First-principles data

At the r2SCAN level, SrRh2Ge4 [P21/c] shows a net moment of 0.00 μB/atom.

According to r2SCAN, Ta2O2N [P-6m2, No. 187] has an energy of formation of -2.01 eV/atom.